Calculated properties

Formula & Case & Functional & Remark & Thermochemical threshold energy at 0 K [eV] \\
\hline
gas-phase electron-impact dissociative ionization e + CH2CHO → C2H3⁺ + O + 2e & parent molecule: vinoxy radical & r2SCAN-D4//ωB97X-D3(BJ) & not checked against measurements & 14.30 \\
gas-phase dissociative ionization e⁻ + InCl3(thf) → InCl3⁺ + THF + 2 e⁻ & thf: tetrahydrofuran & ωB97M-V//ωB97X-D3(BJ) & not checked against measurements & 12.20 \\
gas-phase dissociative ionization e⁻ + TiCl4(SMe2) → TiCl4⁺ + Me2S + 2 e⁻ & - & B2GP-PLYP-D3(BJ)//ωB97X-D3(BJ) & not checked against measurements & 11.89 \\
gas-phase dissociative electron attachment e⁻ + EtCp → C5H4⁻ (SMILES [C]1C=CC=C1) + C2H5 & parent molecule: ethylcyclopentadienyl radical & B2GP-PLYP-D3(BJ)//ωB97X-D3(BJ) & not checked against measurements & 2.61 \\
electron-induced dipolar dissociation of gaseous MnO(OH) into O⁻ and Mn(OH)⁺ & - & ωB97M-V//ωB97X-D3(BJ) & not checked against measurements; spin-contaminated & 10.04 \\
MoH⁻ + CO channel of dissociative attachment to MoH(CO) in the gas phase & - & r2SCAN-D4//ωB97X-D3(BJ) & not checked against measurements; a ground state's spin is unsure & 0.68 \\
gas-phase dissociative ionization e⁻ + Nb(OMe)3 → Nb(OMe)2⁺ + OCH3 + 2 e⁻ & - & B2GP-PLYP-D3(BJ)//ωB97X-D3(BJ) & not checked against measurements & 10.87 \\
gas-phase dissociative ionization e⁻ + Ni(CO)2(CNMe) → Ni(CO)(CNMe) + CO⁺ + 2 e⁻ & CNMe: methyl isocyanide & B2GP-PLYP-D3(BJ)//ωB97X-D3(BJ) & not checked against measurements & 15.76 \\
gas-phase negative ion formation via e⁻ + BCl2 → BCl + Cl⁻ & - & PBE0-D3(BJ)//ωB97X-D3(BJ) & not checked against measurements & 0.25 \\
gas-phase ion-pair formation e⁻ + Ru(CO)3(thf) → Ru(CO)2(thf)⁻ + CO⁺ + e⁻ & thf: tetrahydrofuran & r2SCAN-D4//ωB97X-D3(BJ) & not checked against measurements & 14.93 \\
the gas-phase dissociative ionization e⁻ + CF3CF2CHF2 → CF3CF2CHF + F⁺ + 2 e⁻ & parent molecule: 1,1,1,2,2,3,3-heptafluoropropane & ωB97M-V//ωB97X-D3(BJ) & - & 22.42 \\
gas-phase dissociative electron attachment e⁻ + GaH2(OiPr) → GaH2 + OiPr⁻ & - & ωB97M-V//ωB97X-D3(BJ) & not checked against measurements & 2.31 \\
dissociative attachment (e + BBr → B + Br⁻, gas phase) & - & ωB97M-V//ωB97X-D3(BJ) & not checked against measurements & 1.14 \\
gas-phase electron-impact dissociative ionization e + ZrCl(OH) → ZrCl⁺ + OH + 2e & - & CCSD(T)//ωB97X-D3(BJ) & not checked against measurements; a ground state's spin is unsure & 12.32 \\
the gas-phase ion-pair formation e⁻ + 4-MeC6H4NH2 → C7H7⁺ (SMILES Cc1cc[c]cc1) + NH2⁻ + e⁻ & parent molecule: 4-methylaniline & r2SCAN-D4//ωB97X-D3(BJ) & not checked against measurements & 11.74 \\
gas-phase dissociative ionization e⁻ + Hf(OMe)3 → Hf(OMe)2⁺ + OCH3 + 2 e⁻ & - & CCSD(T)//ωB97X-D3(BJ) & not checked against measurements & 11.16 \\
electron-induced dipolar dissociation of gaseous ScH2(OH) into H⁻ and ScH(OH)⁺ & - & PBE0-D3(BJ)//ωB97X-D3(BJ) & not checked against measurements & 8.63 \\
gas-phase ion-pair formation e⁻ + Ir(MeCp)2 → Ir(MeCp)⁺ + MeCp⁻ + e⁻ & - & ωB97M-V//ωB97X-D3(BJ) & not checked against measurements & 9.22 \\
the gas-phase dissociative ionization e⁻ + SO2I2 → SOI2 + O⁺ + 2 e⁻ & - & r2SCAN-D4//ωB97X-D3(BJ) & not checked against measurements & 17.76 \\
gas-phase dissociative electron attachment e⁻ + i-C3F7 → C3F6 + F⁻ & parent molecule: heptafluoroisopropyl radical & PBE0-D3(BJ)//ωB97X-D3(BJ) & not checked against measurements & -0.34 \\
dissociative electron attachment to gas-phase RuF(NH2) forming NH2⁻ and RuF & - & r2SCAN-D4//ωB97X-D3(BJ) & not checked against measurements & 2.94 \\
the gas-phase dissociative electron attachment e⁻ + HfCl4(PMe3) → HfCl3(PMe3)⁻ + Cl & - & PBE0-D3(BJ)//ωB97X-D3(BJ) & not checked against measurements; a ground state's spin is unsure & 4.43 \\
gas-phase dipolar dissociation e⁻ + Rh(C2H4)2 → Rh(C2H4)⁻ + C2H4⁺ + e⁻ & - & B2GP-PLYP-D3(BJ)//ωB97X-D3(BJ) & not checked against measurements & 11.54 \\
the gas-phase dissociative electron attachment e⁻ + MoF2(NH2) → MoF2⁻ + NH2 & - & B2GP-PLYP-D3(BJ)//ωB97X-D3(BJ) & not checked against measurements; a ground state's spin is unsure & 2.41 \\
gas-phase negative ion formation via e⁻ + WF(NH2) → W(NH2) + F⁻ & - & B2GP-PLYP-D3(BJ)//ωB97X-D3(BJ) & not checked against measurements; a ground state's spin is unsure & 2.78 \\
gas-phase ion-pair formation e⁻ + Mo(O)MeCl → Mo(O)Me⁺ + Cl⁻ + e⁻ & - & B2GP-PLYP-D3(BJ)//ωB97X-D3(BJ) & not checked against measurements & 8.62 \\
gas-phase dissociative ionization e⁻ + HfCp(NH2)3 → Hf(NH2)3 + Cp⁺ + 2 e⁻ & - & r2SCAN-D4//ωB97X-D3(BJ) & not checked against measurements & 12.31 \\
gas-phase dissociative ionization e⁻ + Si(OtBu)2 → Si(OtBu) + OtBu⁺ (rearranged) + 2 e⁻ & - & r2SCAN-D4//ωB97X-D3(BJ) & not checked against measurements & 10.48 \\
the gas-phase ion-pair formation e⁻ + AlBrI → AlI⁺ + Br⁻ + e⁻ & - & ωB97M-V//ωB97X-D3(BJ) & not checked against measurements & 7.75 \\
the gas-phase dissociative electron attachment e⁻ + SiH2(OEt) → SiH2⁻ + OEt & - & r2SCAN-D4//ωB97X-D3(BJ) & not checked against measurements; a structure keeps a stray imaginary mode & 2.44 \\
gas-phase dissociative electron attachment e⁻ + CoCp(CO)2 → Co(CO)2 + Cp⁻ & - & r2SCAN-D4//ωB97X-D3(BJ) & not checked against measurements & 2.09 \\
the gas-phase dissociative ionization e⁻ + MoCl4(PMe3)2 → MoCl4(PMe3) + PMe3⁺ + 2 e⁻ & - & ωB97M-V//ωB97X-D3(BJ) & not checked against measurements & 9.13 \\